Calculations on the loss of one H atom from adsorbed SiHF to the Co/Si-terminated CoSi(100) surface, leaving SiF* and H* with harmonic transition-state theory on RPBE//rev-vdW-DF2 yield a log10 of the forward rate constant in s⁻¹ (200 °C) of 11.3, a log10 of the forward rate constant in s⁻¹ (300 °C) of 11.7, a log10 of the forward rate constant in s⁻¹ (400 °C) of 11.9 and a log10 of the backward rate constant in s⁻¹ (300 °C, per site at unit coverages) of 12.8.

With r2SCAN, we obtain for vacant O site near the boundary between non-crystalline Al₂O₃ and non-crystalline SiO₂ (at a depth of 3.7 Å in amorphous Al₂O₃ from interface 1, 3-fold coordinated by Al) (remark: one site in one model; includes a wider rearrangement of the stack; not converged with the cell's size; a lower structure may be missing; the same calculation in HSE06 missed its lab check) a transition level above valence band of amorphous Al2O3 (+2/0) of 2.60 eV.

With r2SCAN, we obtain for a Mo-for-Al substitution (Mo_Al) in copper dialuminide (space group I4/mcm) a Bader charge of Mo of -0.61 e, a magnetic moment of Mo of 0.0 μB, a relaxation volume of -2.1 Å³, a shortest Mo-Al distance of 2.54 Å and a shortest Mo-Cu distance of 2.74 Å.

Calculations on the gas-phase reaction WOCl4(PH3) → WOCl4 + PH3 with PBE0-D3(BJ) (remark: this method missed its lab check) yield a bond dissociation enthalpy at 298 K of 46.3 kJ/mol and a reaction entropy at 298 K and 1 bar of 147 J/(mol K).

With PBE0-D3(BJ), we obtain for gaseous Cu(NEt2) a dipole moment of 2.07 D, a HOMO energy of -5.14 eV, a calculated HOMO-LUMO gap of 3.04 eV, a zero-point energy of 359.9 kJ/mol, a standard entropy at 298 K of 373 J/(mol K) and a harmonic wavenumber of the strongest infrared band of 2918 cm-1.

Calculations on a free-standing rock-salt (Fm-3m) ZnO(110) slab with 7 cation layers (unpassivated) with r2SCAN+rVV10 (remark: not checked against measurements; it may have no barrier to the lower form; only metastable; the k-mesh can miss a band edge) yield an electron affinity (from the bulk band edge, mean of both faces) of 4.16 eV.

With LDA, we obtain for wurtzite AlN with Y on 8.33% of the cation sites ((0001) film at 0% biaxial strain, one quasi-random Al44Y4N48 cell) (remark: not checked against measurements) a lattice constant a of 3.149 Å and a lattice constant c of 4.984 Å.

With ωB97M-V//ωB97X-D3(BJ), we obtain for the gas-phase dissociation 4-MeC6H4NH2 → C7H7 (SMILES Cc1cc[c]cc1) + NH2 (parent molecule: 4-methylaniline) (remark: not checked against measurements) a bond dissociation energy at 0 K of 4.50 eV.